r²SCAN+U run on trigonal NiRhRuO6 (P-31c) finished: number of electrons in occupied 3d states per Ni atom = 8.1, DOS-weighted average of E − E_VBM over occupied Ni 3d states = -3.04 eV, number of electrons in occupied 4d states per Rh atom = 6.8, DOS-weighted average of E − E_VBM over occupied Rh 4d states = -3.72 eV, number of electrons in occupied 4d states per Ru atom = 5.6, DOS-weighted average of E − E_VBM over occupied Ru 4d states = -3.87 eV